DFT results

Formula; System; Method; Remark; E_form per atom (vs. bulk metal) [eV]; Average energy per atom needed to remove all atoms of the cluster from the surface to vacuum as free atoms [eV]
Re_4/CH₃–Si(111) (one CH₃ on each top-layer Si atom); minimum-energy configuration found, non-reacted with the surface; PBEsol; "the same calculation in r2SCAN+rVV10 missed its lab check; may include a change of the surface itself"; 4.72; 4.07
3-atom Re cluster on the bare, p(2×2)-reconstructed Ge(100) surface with buckled dimers; lowest-energy configuration found, surface reaction allowed; rev-vdW-DF2; "the same calculation in r2SCAN+rVV10 missed its lab check; may include a change of the surface itself; an atom lies within the surface; the lowest form lies wholly beneath the top layer; it reacts with the surface, and a lower structure may well be missing"; 1.15; 6.94
adsorbed titanium cluster of 4 atoms on clean monoclinic HfO₂(1̄11); minimum-energy configuration found, non-reacted with the surface; r²SCAN+rVV10; this method missed its lab check; 1.26; 3.62
SiO₂(101)-supported Ag_2 (α-cristobalite phase, 2.4 –OSiMe3 and 2.4 –OH per nm² of surface); minimum-energy configuration found, non-reacted with the surface; PBEsol; "the same calculation in r2SCAN+rVV10 missed its lab check; may include a change of the surface itself; an atom lies within the surface; the flat form isn't level"; 1.80; 1.29